First-principles data

| crystal | method | remark | distance to the closest Mo atom at the transition state for the easiest surface hop [Å] | zTS − z_top(clean) for the lowest-barrier hop [Å] | net Bader charge at the saddle point of the lowest-energy hopping path [e] | adatom spin moment magnitude (Hirshfeld) at the lowest-barrier hopping saddle point [Bohr magnetons] |
|---|---|---|---|---|---|---|
| one Mo adatom on Mo(110) with substitutional Ta at x = 0.25 in the first atomic layer | r2SCAN+rVV10 | the added element's arrangement is assumed | 2.29 | 1.83 | -0.15 | 0.00 |